| compound | symmetry | case | theory | remark | lowest Γ-point phonon frequency excluding acoustic modes (imaginary reported as negative) [cm-1] |
|---|---|---|---|---|---|
| V4W4SnSi3 | P-43m | - | PET-OMat-S (machine-learned potential) | - | -121.6 |
| RbHg4As3 | P4/mmm | - | PET-OMat-S (machine-learned potential) | doubtful: it relaxed to a cell whose proportions differ from the given one's by over 8% | 15.86 |
| YAu2Tl | Fm-3m | P = 0.5 GPa | r2SCAN | - | 68.32 |
| TiNbRu2 | P4/mmm | -1.5% uniaxial strain along [110] | r2SCAN | - | 138.3 |